Calculated properties

r2SCAN gives rhombohedral InAg2NaCl6 (space group #146) a Voigt–Reuss–Hill shear modulus of 9.40 GPa, a Hill Young's modulus EH of 25.82 GPa, an elastic stiffness c11 of 51.57 GPa, an elastic stiffness c12 of 33.00 GPa and an elastic stiffness c13 of 26.48 GPa.
PET-OMat-S (machine-learned potential) gives tetragonal GaTlCr4 (space group #129) (remark: doubtful: it relaxed to a cell whose proportions differ from the given one's by over 8%) an elastic stiffness c44 of 61.60 GPa, a Poisson's ratio (Voigt–Reuss–Hill average) of 0.100, a vL (polycrystal) of 3.650 km/s, a polycrystalline shear wave velocity of 2.433 km/s and a Debye characteristic temperature from elastic data of 323.3 K.
PBEsol predicts that orthorhombic MoNb2Hf (space group #71) has an electronic density of states near the Fermi level (within about 0.2 eV) of 1.091 states/eV per atom and a ⟨vF⟩ of 4.240 10⁵ m/s.
PBEsol+D3(BJ) predicts that Rb2Cu2STe (space group Amm2) has a calculated electronic band gap of 1.4 eV.
PET-OMAD-S (machine-learned potential) gives Hf3Pb3C4Ge2 (space group Pmm2) (remark: without LO-TO splitting) a highest optical phonon frequency at Γ of 602 cm^-1.
WC predicts that tetragonal HgPbSeTe (space group #99) (remark: doubtful) has an electronic density of states near the Fermi level (within about 0.2 eV) of 0.454 states/eV per atom.
RS-DDH predicts that SrMgO4 (space group C2) has a calculated direct gap Eg,dir of 6.548 eV.
rMS-RPBEl predicts that Mg4Pd3Au (space group R-3m) has an electronic density of states near the Fermi level (within about 0.2 eV) of 0.336 states/eV per atom.
PBEsol predicts that VPtGa (space group P63/mmc) (remark: not the ground state; doubtful) has a calculated electronic band gap of 0.0 eV.
HSE06 predicts that NaAgTa2N4 (space group C2) (C2 order) has a ΔEf of -0.7 eV atom⁻¹.
WC gives trigonal VCrRbCl6 (space group #163) (biaxially strained by +1.5% in the (0001) plane) a highest spin magnetic moment among all atomic sites of 3.021 Bohr magnetons.
PBEsol predicts that monoclinic Al8Rh5Ir (space group #10) (biaxially strained by +1.5% in the (001) plane) has a V/N of 15 Å³ per atom.
vdW-DF2 gives C34H44 (space group P-1) a calculated direct gap Eg,dir of 1.528 eV.
r2SCAN predicts that Pd4LiAg2 (space group Immm) has a V/N of 15 Å³ per atom.
TASK predicts that Pb4SnSe3Te2 (space group I4mm) (-1% biaxial strain in the (001) plane) has a calculated direct gap Eg,dir of 1.036 eV.
PET-MAD-S 1.6 (machine-learned potential) predicts that monoclinic Zr5VC6 (space group #12) has a V/N of 12 Å³ per atom.